Simulation summary

At the ωB97M-V/SMD//B3LYP-D4 with no outer waters level, [VOF(OH)(H2O)3]⁺ in aqueous solution (distorted octahedral, singlet) shows a V-F bond order (Wiberg) of 0.73, a V–oxo bond order (Wiberg) of 2.17, a V–OH Wiberg bond index of 1.09, a min. V–O(aqua) Wiberg bond order (WBO) of 0.16 and a WBI_max(V–OH₂) of 0.32.
According to ωB97M-V/SMD//B3LYP-D4 with no outer waters, [VO2F3]²⁻ in aqueous solution (trigonal bipyramidal, singlet) has a V-F bond order (Wiberg) of 0.47 and a V–oxo bond order (Wiberg) of 1.71.
According to ωB97M-V/SMD//B3LYP-D4 with no outer waters, the uncharged aqueous species [VOF2(OH)(H2O)2] (distorted octahedral, singlet) has a V-F bond order (Wiberg) of 0.64, a V–oxo bond order (Wiberg) of 2.11, a V–OH Wiberg bond index of 1.01, a min. V–O(aqua) Wiberg bond order (WBO) of 0.12 and a WBI_max(V–OH₂) of 0.26.